Ge5Si in #156 / PBE / formation energy 0.01 eV per atom
Ag2Se in I4/mmm / r2SCAN / formation energy -0.09 eV per atom; vs observed: Ag2Se (α (naumannite), P212121): formation enthalpy = -0.1476 eV/atom (solid-state EMF cell)
HgSbSe2 in P3m1 / revTPSS (remark: doubtful: it includes the strain energy of another functional's geometry) / formation energy 0.06 eV per atom
SbBN2 in P-6m2 / LDA / formation energy 1.13 eV per atom
Au4CuIn2Sn in #25 / PBE (remark: doubtful: it includes the strain energy of another functional's geometry) / formation energy -0.07 eV per atom
YSc2Al2N5 in R3m / PBE / formation energy -1.45 eV per atom
Cl2CrP2W in #187 / PET-OMat-S (machine-learned potential) (remark: doubtful: it includes the strain energy of another functional's geometry) / formation energy 0.01 eV per atom
CoCuNi2 in #160 / r2SCAN+rVV10 (remark: doubtful: it includes the strain energy of another functional's geometry) / formation energy 0.05 eV per atom
Hg2MnPb2 in #69 / vdW-DF-C09 / formation energy 0.25 eV per atom
N2VW in #123 / MACE-MPA-0 (machine-learned potential) / formation energy -0.50 eV per atom
ordered Al0.2Ga0.8As in #160 / PBE+D3 / formation energy -0.38 eV per atom
Ga2Ru3Sb2 in #12 / PET-OMat-S (machine-learned potential) / formation energy -0.08 eV per atom
Ge2NiSi2Ti in #5 / LDA / formation energy -0.11 eV per atom
PbS in Cmcm / MACE-MPA-0 (machine-learned potential) (remark: doubtful: it includes the strain energy of another functional's geometry) / formation energy -0.50 eV per atom; vs observed: PbS (rock-salt, Fm-3m): formation enthalpy = -98 kJ/mol, or -0.508 eV/atom
AlIn2P5Sb2 in #8 / PBEsol / formation energy 0.06 eV per atom
zinc sulfide in #194 / PBE / formation energy -0.47 eV per atom; vs observed: ZnS (phase not stated): formation enthalpy = -205.98 kJ/mol (298.15 K)
AsBi4BrO4 in #12 / MACE-MPA-0 (machine-learned potential) / formation energy -1.01 eV per atom
ordered Si0.5Ge0.5 in #194 / vdW-DF-cx (remark: doubtful: it includes the strain energy of another functional's geometry) / formation energy 0.31 eV per atom
CdMnTi2O6 in R3 / r2SCAN (remark: doubtful: it includes the strain energy of another functional's geometry) / formation energy -2.70 eV per atom
AgAsClGa in #24 / PBE / formation energy -0.31 eV per atom
ordered Ge0.5Si0.5O2 in #1, P1 site ordering, fraction of unlike pairs = 50% / optB86b-vdW (remark: doubtful: it includes the strain energy of another functional's geometry) / formation energy -2.26 eV per atom
Al3CoIrNi in #99 / PBEsol / formation energy -0.74 eV per atom
rock-salt ZrN in Fm-3m / PBE+SOC / formation energy -1.99 eV per atom; vs observed: formation enthalpy = -366 kJ/mol (cubic)
AsPS6Ta2 in #8 / PBE (remark: doubtful: it includes the strain energy of another functional's geometry) / formation energy -0.45 eV per atom